Calculated properties

CoZnTe$_2$ [P-4m2] | DFT-PBEsol | D$_{calc}$: 6.190 g/cc | avg. NN distance r$_{NN}$: 2.517 Å | cell length a: 4.160 Å | unit-cell edge length c: 5.882 Å | average nearest-neighbor distance at the 4-coordinate Co site: 2.486 Å
GaAl$_2$P$_3$ [P3m1], -0.5% biaxial strain in the (11-20) plane | DFT-PBEsol | mean atomic volume: 20.2 Å3/atom
ordered Si$_{0.5}$Ge$_{0.125}$Sn$_{0.375}$ [P2], -3% biaxial strain in the (001) plane | DFT-r2SCAN | N(E) within ~0.2 eV of E$_F$: 0.025 states/eV per atom | E(ε) − E(0): 18.34 meV atom⁻¹ | ⟨σ$_∥$⟩ (tension positive): -3.978 GPa
Ga$_3$BAs$_4$ [P-43m] | MACE-MPA-0 (machine-learned potential) | bulk modulus B$_0$: 72 GPa
Al$_3$O$_4$ [Imma] | r2SCAN+rVV10 | formation energy per atom: -2.83 eV/atom
B2 RhAl [Pm-3m] | PET-OMat-S (machine-learned potential) (remark: without LO-TO splitting) | maximum zone-center phonon frequency (no LO-TO splitting): 272 cm^-1
In$_5$AlSb$_4$As$_2$ [Cm] | r2SCAN+D3(BJ)-ATM (remark: doubtful: so small a gap may close between the k-points) | calculated bandgap energy: 0.03 eV
zinc metasilicate [Imm2] | GLLB-SC | CBM effective mass: 0.39 m_0